{"compound": "wurtzite GaN", "space_group": "P63mc", "system": "Al on Ga's site next to Ca on Ga's site, charge 0, spin 1/2, about C1 symmetry, nucleus: Ga with 4 N at 1.92 to 1.98 Å, 1.98 Å from the atom with the most spin", "method": "PBEsol on HSE06 geometries", "quadrupole coupling eQVzz/h of ⁶⁹Ga [MHz]": 16.5, "net spin on the atom (in its Voronoi cell) [electrons]": 0.000}
{"compound": "β-Ga2O3", "space_group": "C2/m, no. 12", "system": "Hf-on-Ga substitution paired with the Ga vacancy, charge -1, spin 1/2, on the Ga site with 4 O at a mean 1.84 Å and the Ga site with 4 O at a mean 1.84 Å, about Cs symmetry, nucleus: Ga with 4 O at 1.83 to 1.86 Å, 4.28 Å from the atom with the most spin", "method": "PBEsol on HSE06 geometries", "remark": "this charge is never the stable one", "quadrupole coupling eQVzz/h of ⁶⁹Ga [MHz]": 14.7, "net spin on the atom (in its Voronoi cell) [electrons]": -0.001}